Computed values

| formula | space group | method | energy of formation [eV per atom] |
|---|---|---|---|
| Ti2GeO6 | P42/mnm | r2SCAN+rVV10 | -2.86 |
| NiZr2O5 | C2/c | r2SCAN+U | -3.14 |
| Ga2TaO5 | I4/m | DFT (r2SCAN) | -2.32 |
| perovskite DyVO3 | - | r2SCAN+U | -3.32 |